Computed values

- an isolated pair of neutral Ga and Tl atoms, lowest electronic state found, relative to the separate atoms: scalar-relativistic LDA (remark: not checked against measurements) interaction energy (0.8 Å apart) 533.7 eV, interaction energy (0.9 Å apart) 331.1 eV, interaction energy (1 Å apart) 208.4 eV
- MoSi$_2$ (No. 139), molybdenum-site tin (SnMo), chemical potentials bounded by the elemental phases or spontaneous vacancy formation, competing compounds not considered: RPBE on r2SCAN geometries (remark: not checked against measurements; may not be converged with the cell's size) solution energy (Mo-rich, Sn from bulk Sn) 5.89 eV, solution energy (Si-rich, Sn from bulk Sn) 4.51 eV